DFT results

[r²SCAN] sinoite (Si2ON2), Co replacing Si: Co site-projected magnetic moment inside the PAW augmentation sphere, defect charge -2 = 2.53 μB
[r²SCAN] monoclinic ordered Sc0.125Al0.875N (space group Cm, monoclinic), interstitial Co atom, an ordered alloy (remark: a lower state may be missing): Co site-projected magnetic moment inside the PAW augmentation sphere, defect charge +1 = 1.70 μB, Co site-projected magnetic moment inside the PAW augmentation sphere, defect charge 0 = 1.00 μB
[r²SCAN] orthorhombic ordered Hf0.5Zr0.5O2 (space group Cmmm, orthorhombic), Co replacing Zr: Co site-projected magnetic moment inside the PAW augmentation sphere, defect charge +1 = 1.33 μB, Co site-projected magnetic moment inside the PAW augmentation sphere, defect charge 0 = 0.95 μB, Co site-projected magnetic moment inside the PAW augmentation sphere, defect charge -2 = 2.71 μB, Co site-projected magnetic moment inside the PAW augmentation sphere, defect charge -3 = 2.05 μB
[r²SCAN] tetragonal perovskite BaTiO3, Co replacing Ti (remark: the perfect host is probably unstable at 0 K): Co site-projected magnetic moment inside the PAW augmentation sphere, defect charge +2 = 1.65 μB, Co site-projected magnetic moment inside the PAW augmentation sphere, defect charge -1 = 3.00 μB, Co site-projected magnetic moment inside the PAW augmentation sphere, defect charge -2 = 2.65 μB, Co site-projected magnetic moment inside the PAW augmentation sphere, defect charge -3 = 2.28 μB
[r²SCAN] monoclinic Ga2O3, interstitial Co atom (remark: a lower state may be missing): Co site-projected magnetic moment inside the PAW augmentation sphere, defect charge +3 = 2.99 μB, Co site-projected magnetic moment inside the PAW augmentation sphere, defect charge +2 = 2.49 μB, Co site-projected magnetic moment inside the PAW augmentation sphere, defect charge +1 = 1.90 μB, Co site-projected magnetic moment inside the PAW augmentation sphere, defect charge 0 = 1.18 μB
[r²SCAN] zinc-blende GaP, Co replacing Ga: Co site-projected magnetic moment inside the PAW augmentation sphere, defect charge -2 = 1.65 μB
[r²SCAN] rhombohedral AlF3, interstitial Co atom (remark: a lower state may be missing): Co site-projected magnetic moment inside the PAW augmentation sphere, defect charge -1 = 1.95 μB, Co site-projected magnetic moment inside the PAW augmentation sphere, defect charge -2 = 1.19 μB
[r²SCAN] monoclinic HfO2, interstitial Co atom (remark: a lower state may be missing): Co site-projected magnetic moment inside the PAW augmentation sphere, defect charge +3 = 1.78 μB, Co site-projected magnetic moment inside the PAW augmentation sphere, defect charge +2 = 1.00 μB, Co site-projected magnetic moment inside the PAW augmentation sphere, defect charge 0 = 1.25 μB
[r²SCAN] monoclinic YAl3N4 (space group Cm, monoclinic), interstitial Co atom, an ordered alloy (remark: a lower state may be missing): Co site-projected magnetic moment inside the PAW augmentation sphere, defect charge +1 = 1.81 μB, Co site-projected magnetic moment inside the PAW augmentation sphere, defect charge 0 = 1.02 μB